Simulation summary

DFT-r2SCAN predicts that Ge on Ga's site at the As core of the perfect 60° dislocation in GaAs in F-43m (Burgers vector 1/2⟨110⟩, line along ⟨110⟩, glide plane (111), core structure: glide set, with a 5/7 ring and a single period, one defect per 16.0 Å of line) has a distance between Ge and its closest neighboring atom at the core, charge +1 of 2.40 Å, a q_Löwdin(Ge) at the dislocation core, defect charge q = +1 of 0.25 e, a core-centre distance of the minimum-energy site, charge +1 of 2.9 Å and an excess Voronoi cell volume in the defect-free core at its preferred segregation site (charge state +1) of -6.3 %.